Computed values

Within LDA, Cd2Al3InO8 (R-3m) is found to have an effective mass of electrons of 0.27 m0. Within GLLB-SC, a sheet of Hf3S5Se (Cm) (1 layer) (remark: doubtful) is found to have an effective mass of electrons of 0.44 m0. ScLuYLaO₆ (R3) was studied in r2SCAN, where its effective mass of electrons equals 0.62 m0. TaV2NbO10 (Amm2) was studied in WC (remark: doubtful), where its effective mass of electrons equals 1.03 m0. Within PBE, Al₂In₃P₃As₂ (R3m) is found to have an effective mass of electrons of 0.06 m0. Within LDA, TiHfPb₂O₆ (I4/m) (remark: doubtful) is found to have an effective mass of electrons of 0.81 m0. Within PBE, SrBa₃F₄Cl₄ (I4mm) is found to have an effective mass of electrons of 0.59 m0. WMoO6 (Pmn21) was studied in rev-vdW-DF2, where its effective mass of electrons equals 0.77 m0. A freestanding sheet of CdPSe₃ (R-3) (2-layer) was studied in rev-vdW-DF2, where its effective mass of electrons equals 0.14 m0. A sheet of alpha-GeSe (Pnma) (3 layers) was studied in rVV10, where its effective mass of electrons equals 0.17 m0. Pb3S2Se (P-3m1) was studied in PBE (remark: doubtful), where its effective mass of electrons equals 0.14 m0. Within WC, Pb₃SnF₈ (Pm-3m) is found to have an effective mass of electrons of 0.67 m0. In2GaAl2As5 (Cm) was studied in PW91, where its effective mass of electrons equals 0.05 m0. Within WC, MgCdGa4O8 (R3m) is found to have an effective mass of electrons of 0.21 m0. Within PBE+D3(BJ), La₈O₄Se₇S (P1) (remark: doubtful) is found to have an effective mass of electrons of 1.45 m0. A freestanding sheet of GeSb₂Se₂Te₂ was studied in PBE, where its effective mass of electrons equals 0.10 m0.